Calculated properties

With r2SCAN+rVV10, we obtain for BiSb₂Se₅ (space group #12) a density of 5.97 g/cm³, an energy above competing phases of 53 meV/atom and a cohesive energy of 2.97 eV/atom.

Calculations on NiNbF8 (space group P-1) with r2SCAN+U+rVV10 yield a density of 3.92 g/cm³ and an energy above competing phases of 21 meV/atom.

Calculations on WMn₆O₁₂ (space group #148) with DFT-r2SCAN yield a density of 5.99 g/cm³, an energy above competing phases of 67 meV/atom and a cohesive energy of 5.31 eV/atom.

With DFT-r2SCAN, we obtain for NiMnCrNbTi (space group #8) a density of 7.17 g/cm³, an energy above competing phases of 82 meV/atom, a cohesive energy of 4.59 eV/atom and a states at Fermi level of 0.75 per eV per atom.